Simulation summary

Crystal	Case	Functional	Remark	Arrhenius activation energy referenced to the adsorbed state at 250 °C [eV]	Decadic logarithm of the rate coefficient in s⁻¹ for reaction out of the adsorbed state at 250 °C	log10 of the reverse rate constant in s⁻¹ at 250 °C	Decadic logarithm of the reaction probability per incident molecule at 250 °C
amorphous HfO$_2$ with a surface F density of 6.7 nm⁻²	reaction [C6H6N]H* + Ru(EtCp)2 → [C6H6N]Ru(EtCp)* + EtCpH (Ru(EtCp)2 = bis(ethylcyclopentadienyl)ruthenium) at a full inhibitor layer of aniline (bound by aniline → aniline*; 3.3 per nm²), less one molecule per cell,, 1.19 nm² cell, gas at 10 Pa	transition-state theory on optB88-vdW//r2SCAN+rVV10	not checked against measurements; an unconfirmed saddle; one patch of a glass that a learned potential made; other bonds change too; the slab has a lower form; with estimated vibrations	2.94	-15.0	4.4	-21.2